Calculated properties

the gas-phase oxidative addition RhH(PF3)3 + HCl → RhH2Cl(PF3)3 was studied in ωB97X-D3(BJ), where its partial charge on the product's rhodium atom (Hirshfeld scheme) equals 0.09 e.

Within ωB97X-D3(BJ), the gas-phase oxidative addition RhH(CO)3 + H2S → RhH2(SH)(CO)3 (remark: the path may end in a higher isomer of the product) is found to have a partial charge on the product's rhodium atom (Hirshfeld scheme) of 0.23 e.

the gas-phase oxidative addition Rh(EtCp)(CO) + HI → RhH(EtCp)I(CO) was studied in ωB97X-D3(BJ), where its partial charge on the product's rhodium atom (Hirshfeld scheme) equals 0.28 e.